Simulation summary

Q: What does LC-ωPBE-D3(BJ)/SMD//B3LYP-D4 give for the aqueous oxidation of the Si-Sb bond of SiH2(OH)-SbH2 (a cluster model of antimony-doped silicon) by peracetic acid with HF (3 extra waters included explicitly, relative to the preassociated etchant at 1 M, single-step oxidation path) (remark: this method missed its lab check; the change with temperature is unreliable)?
A: The log10 of the Eyring rate constant per bond (s⁻¹) at 80 °C and 1 M preassociated etchant is 0.4.

Q: What does LC-ωPBE-D3(BJ)/SMD//B3LYP-D4 give for Si–C scission (cluster: Si(CH$_3$)(OH)$_2$-CH$_3$, model for: low-k SiCOH, etchant: aq. F⁻) (3 additional explicit water molecules, 1 M etchant, associative mechanism) (remark: this method missed its lab check; the change with temperature is unreliable)?
A: The log10(k$_{Eyring}$/s⁻¹) per bond at 80 °C with 1 mol/L etchant is -15.9.

Q: What does r²SCAN-D4/SMD//B3LYP-D4 give for the aqueous cleavage of the Si-N bond of Si(OH)2F-NHSiH3 (a cluster model of silicon nitride) by HF with H3PO4 (3 further explicit waters, etchant at 1 mol/L, its parts already together, associative path) (remark: this method missed its lab check; the change with temperature is unreliable; ωB97M-V's Si-N barriers are far below those from measured etch rates)?
A: The log10 of the Eyring rate constant per bond (s⁻¹) at 80 °C and 1 M preassociated etchant is 5.0 and the log10 of the Eyring rate constant per bond (s⁻¹) at 160 °C and 1 M preassociated etchant is 4.3.

Task: estimate the LC-ωPBE-D3(BJ)/SMD//B3LYP-D4 result for the aqueous cleavage of the Ge-Ge bond of GeH-Ge at a corner of a ten-atom cage cut from germanium and capped with H, as on a (111) face (a cluster model of germanium) by HF (3 additional explicit water molecules, 1 M etchant, dissociative pathway) (remark: this method missed its lab check; the change with temperature is unreliable; ωB97M-V's barriers for Ge and SiGe are far above those from measured etch rates).
Answer: log10(k$_{Eyring}$/s⁻¹) per bond at 80 °C with 1 mol/L etchant -14.8

Task: estimate the PBE0-D3(BJ)/SMD//B3LYP-D4 result for the oxidative attack of H$_2$O$_2$ on the Ga–As bond of the Ga(OH)$_2$(H$_2$O)–AsH$_2$ cluster model of GaAs in water (with 6 extra water molecules treated explicitly, 1 mol L⁻¹ etchant, oxidation via a multistep mechanism) (remark: this method missed its lab check; the change with temperature is unreliable; the metal has fewer neighbors than in many solids, so may react far more easily than its film; the metal may hold too few waters; ωB97M-V's barriers on metals are below measured ones).
Answer: log10(k$_{Eyring}$/s⁻¹) per bond at 80 °C with 1 mol/L etchant -1.9

Task: estimate the DLPNO-CCSD(T)/CBS//B3LYP-D4 plus ωB97M-V/SMD solvation result for neutral aqueous hydrolysis of Ge(SiH$_3$)(OH)$_2$–SiH$_3$ (a cluster mimicking SiGe) at the Ge–Si bond (with 1 more explicit water, in pure H2O, direct path bypassing any adduct) (remark: this method missed its lab check; the change with temperature is unreliable; ωB97M-V's barriers for Ge and SiGe are far above those from measured etch rates).
Answer: log10(k$_{Eyring}$/s⁻¹) per bond at 80 °C in pure water -15.1 and log10(k$_{Eyring}$/s⁻¹) per bond at 160 °C in pure water -11.1

Task: estimate the PBE0-D3(BJ)/SMD//B3LYP-D4 result for the aqueous reaction of OH⁻ with [BF$_3$-OSiH$_3$]⁻ (a cluster representing borosilicate glass) that breaks the B–O bond (reactants plus 3 explicit H2O, etchant conc. 1 M, direct non-adduct route) (remark: this method missed its lab check; the change with temperature is unreliable; continuum solvation is poor at so high a charge).
Answer: log10(k$_{Eyring}$/s⁻¹) per bond at 80 °C with 1 mol/L etchant -17.8

Q: What does ωB97M-V/C-PCM//B3LYP-D4 give for the breaking of the Ge-Si bond in a cluster model of SiGe, Ge(OH)F$_2$-SiH$_3$, on reaction with OH⁻ in the aqueous phase (3 additional explicit water molecules, 1 M etchant, associative mechanism) (remark: this method missed its lab check; the change with temperature is unreliable; ωB97M-V's barriers for Ge and SiGe are far above those from measured etch rates)?
A: The log10(k$_{Eyring}$/s⁻¹) per bond at 80 °C with 1 mol/L etchant is -8.7.